Simulation summary

NbFeO4 (C2/m), fluorine substituting for oxygen (F_O) (site 2 of 4), on 1 of 24 sublattice sites by PBEsol (remark: not the ground state) -> substitutional energy -1.2 eV
Ga4ZnMg3 (Immm), (100) face, thickness t = 4.5 Å by r2SCAN+SOC (remark: doubtful) -> N(E) within ~0.2 eV of EF 0.484 states/eV per atom
SnPb3S2Se2 (P4/mmm), (110) face, thickness t = 11.9 Å by PBEsol -> surface energy γ 0.2 J/m²
Al5RhY (P4/mmm), neutral helium in an interstitial position (He_i), 56-atom supercell by LDA (remark: doubtful) -> N(E) within ~0.4 eV of EF 0.250 states/eV per atom
Sr2Bi2Cu2S4TeSe (Amm2) by r2SCAN -> cell volume per atom 25 Å^3/atom
Pt2Ti4SiGe3 (Amm2) by r2SCAN -> N(E) within ~0.4 eV of EF 0.625 states/eV per atom, G_Hill 84.66 GPa, Hill-averaged Young's modulus 216.9 GPa, excess enthalpy over a mechanical mixture of P4/mbm Ti2PtSi2 and P4/mbm Ti2PtGe2 0.223 meV per atom, isotropic Poisson ratio (VRH) 0.281, polycrystalline longitudinal elastic wave velocity vl 5.593 km s⁻¹
CoBaSi (P4/nmm) by HSE06 -> N(E) within ~0.2 eV of EF 0.412 states/eV per atom, spin polarisation in the vicinity of the Fermi level -42.88 %, maximum site-projected spin moment 0.040 Bohr magnetons
NiTa4P (P4/mcc) by rMS-RPBEl (remark: doubtful: it includes the strain energy of another functional's geometry) -> enthalpy of formation -0.5 eV per atom
Zn3S2Se (Cmc2_1) by r2SCAN+SOC -> cell volume per atom 21 Å^3/atom
Tl2SeI4 (I4/mmm), (101) surface, 17.6 Å film by HISS -> theoretical VBM–CBM gap 2.5 eV
Al4GaFe5 (P4/mmm) by HSE06 (remark: doubtful: it includes the strain energy of another functional's geometry) -> enthalpy of formation 0.1 eV per atom
TlCsTe (P3m1), zinc substituting for thallium (Zn_Tl), on 1 of 9 sublattice sites by HSE06 (remark: doubtful) -> net spin magnetisation per cell 0.500 Bohr magnetons, maximum site-projected spin moment 0.030 Bohr magnetons
V2TiHfSe8 (C2/m), nanosheet, thickness 1 layer by HSE06+D3(BJ) (remark: doubtful: this k-mesh is coarse for a metal) -> electron work function 5.9 eV
ZnPb3STe3 (Amm2) by PBEsol -> enthalpy of formation -0.3 eV per atom
GaInS3 (P6_1), niobium substituting for indium (Nb_In), on 1 of 6 sublattice sites by PBEsol -> net spin magnetisation per cell 2 Bohr magnetons, maximum site-projected spin moment 1.018 Bohr magnetons
Al4CoRhRu2 (R3m), iron substituting for ruthenium (Fe_Ru) (8-fold site), on 1 of 8 sublattice sites by r2SCAN (remark: doubtful) -> cell length a 4.172 Å, lattice constant c 20.36 Å, mean dopant-site bond length (CN = 8) 2.609 Å, relative change in volume per atom -0.019 %
Sc3As2Se (C2/m), tin substituting for arsenic (Sn_As), on 1 of 10 sublattice sites by HSEsol -> N(E) within ~0.4 eV of EF 0.223 states/eV per atom
Pt4HfS4Se6 (Cm) by r2SCAN+D3(BJ) -> electron band mass 0.50 mₑ
Zn2Ti3N (P4_132), (001) face, thickness t = 6.8 Å by HISS -> electron work function 3.7 eV
Zn3Ag3Mg (P6_3/m) by PBEsol -> enthalpy of formation -0.1 eV per atom
Ga3AlBAs5 (Cm), Fe substituting for Ga (site 2 of 3), 1 in 15 by PBEsol -> substitutional energy 1.9 eV
SnMgBaAs2 (Cmc2_1) by PBEsol (remark: without LO-TO splitting) -> highest phonon wavenumber at q = 0 (without LO–TO splitting) 270 cm-1
SnLiS2 (R-3m), (11-20) face, thickness t = 9.4 Å by PBEsol -> electron work function 4.6 eV
Hf3SnSe6Te2 (Cm), sheet, 2 layers by HSE06+D3(BJ) -> theoretical VBM–CBM gap 0.0 eV